Simulation summary

MACE-MPA-0 (machine-learned potential) run on tetragonal NbTiSr2O6 (#123), +1.6% uniaxial strain along [001], other dimensions held finished: E_strain = 3.075 meV atom⁻¹, uniaxial tensile stress (negative in compression) = 4.593 GPa
PET-OMat-S (machine-learned potential) run on SrPbCrNbO6 (F-43m), -1.5% biaxial strain in the (001) plane finished: E_strain = 6.175 meV atom⁻¹, average in-plane stress (σ_xx + σ_yy)/2 (tensile > 0) = -5.262 GPa
EAM (force field) run on tetragonal Al11Ni2TaTi2 (#99), +3% biaxial strain in the (100) plane, other dimensions held finished: E_strain = 12.19 meV atom⁻¹, average in-plane stress (σ_xx + σ_yy)/2 (tensile > 0) = 3.807 GPa
DFT (r2SCAN) run on rhombohedral Sc5Y2N7 (#166), -2.25% biaxial strain in the (0001) plane, other dimensions held finished: E_strain = 21.04 meV atom⁻¹, average in-plane stress (σ_xx + σ_yy)/2 (tensile > 0) = -12.26 GPa
PET-MAD-S 1.6 (machine-learned potential) run on monoclinic ordered Sn0.4Ge0.6Te (#8), +2.4% biaxial strain in the (001) plane, other dimensions held finished: E_strain = 8.631 meV atom⁻¹, average in-plane stress (σ_xx + σ_yy)/2 (tensile > 0) = 1.760 GPa
GFN1-xTB (tight binding) run on monoclinic AlGa6As6Sb (#8), +1.6% biaxial strain in the (001) plane, other dimensions held finished: E_strain = 4.949 meV atom⁻¹, average in-plane stress (σ_xx + σ_yy)/2 (tensile > 0) = 1.954 GPa
PET-MAD-S 1.6 (machine-learned potential) run on rhombohedral Sn4As3 (#166), +3.6% uniaxial strain along [1-100] finished: E_strain = 6.959 meV atom⁻¹, uniaxial tensile stress (negative in compression) = 2.505 GPa
vdW-DF-C09 run on FeOCl-type titanium nitride bromide, -4.5% uniaxial strain along [001], other dimensions held finished: E_strain = 6.704 meV atom⁻¹, uniaxial tensile stress (negative in compression) = -2.961 GPa
PET-OMat-S (machine-learned potential) run on Sr2MgWO6 (I4/m), +1.6% uniaxial strain along [001] finished: E_strain = 1.628 meV atom⁻¹, uniaxial tensile stress (negative in compression) = 2.502 GPa
EAM (force field) run on orthorhombic MoWTa (#42), -0.8% biaxial strain in the (001) plane finished: E_strain = 2.912 meV atom⁻¹, average in-plane stress (σ_xx + σ_yy)/2 (tensile > 0) = -3.610 GPa
CHGNet 0.3.0 (machine-learned potential) run on B2 CuZr, +0.75% biaxial strain in the (001) plane finished: E_strain = 0.401 meV atom⁻¹, average in-plane stress (σ_xx + σ_yy)/2 (tensile > 0) = 0.494 GPa
DFT-LDA run on monoclinic W6C5 (#12), +1.5% uniaxial strain along [100], other dimensions held (remark: doubtful) finished: E_strain = 4.931 meV atom⁻¹
DFT (r2SCAN) run on Ba2SeS (P4/mmm), +3.6% biaxial strain in the (001) plane finished: E_strain = 25.32 meV atom⁻¹, average in-plane stress (σ_xx + σ_yy)/2 (tensile > 0) = 2.918 GPa
PBE+D3(BJ) run on 1T-tin disulfide, +0.5% biaxial strain in the (0001) plane finished: E_strain = 0.442 meV atom⁻¹, average in-plane stress (σ_xx + σ_yy)/2 (tensile > 0) = 0.718 GPa
DFT (PBEsol) run on tetragonal ordered PbS0.25Se0.75 (#139), +2.25% uniaxial strain along [001], other dimensions held finished: E_strain = 5.400 meV atom⁻¹, uniaxial tensile stress (negative in compression) = 2.683 GPa
WC run on tetragonal ZnCd2S2Se (#119), +0.5% biaxial strain in the (001) plane finished: E_strain = 0.191 meV atom⁻¹, average in-plane stress (σ_xx + σ_yy)/2 (tensile > 0) = 0.279 GPa
DFT (PBEsol) run on calcite-type indium borate, -1.5% biaxial strain in the (0001) plane finished: E_strain = 4.990 meV atom⁻¹, average in-plane stress (σ_xx + σ_yy)/2 (tensile > 0) = -4.863 GPa
SevenNet-0 (machine-learned potential) run on trigonal Zn3Cd3Mg2O8 (#156), +1.2% biaxial strain in the (11-20) plane finished: E_strain = 1.862 meV atom⁻¹, average in-plane stress (σ_xx + σ_yy)/2 (tensile > 0) = 1.802 GPa
PET-OMat-S (machine-learned potential) run on L21 SnCo2Ti, +2% uniaxial strain along [110], other dimensions held finished: E_strain = 4.795 meV atom⁻¹, uniaxial tensile stress (negative in compression) = 5.381 GPa
DFT (r2SCAN) run on ZrPbBr6, ultrathin sheet, +3% biaxial strain in its plane finished: E_strain = 5.208 meV atom⁻¹, average in-plane stress (tensile positive) = 0.494 N/m
EAM (force field) run on WMo4 (I4/m), +0.5% biaxial strain in the (100) plane finished: E_strain = 1.207 meV atom⁻¹, average in-plane stress (σ_xx + σ_yy)/2 (tensile > 0) = 2.434 GPa
GFN1-xTB (tight binding) run on indium phosphide, -3% biaxial strain in the (001) plane finished: E_strain = 12.18 meV atom⁻¹, average in-plane stress (σ_xx + σ_yy)/2 (tensile > 0) = -2.474 GPa
PET-OMAD-S (machine-learned potential) run on ZrTi3Si4 (Pm), +1.2% biaxial strain in the (001) plane finished: E_strain = 3.652 meV atom⁻¹, average in-plane stress (σ_xx + σ_yy)/2 (tensile > 0) = 3.139 GPa
DFT (PBE) run on tetragonal zirconium dioxide, +1% uniaxial strain along [001] finished: E_strain = 0.750 meV atom⁻¹, uniaxial tensile stress (negative in compression) = 2.302 GPa